Calculated properties

1. Sr3Ta2O3S4 [P63], on the lattice of Ba3Ta2O3S4: DFT-PBEsol D(E) averaged from about 0.4 eV below to about 0.4 eV above EF 0.285 states/eV per atom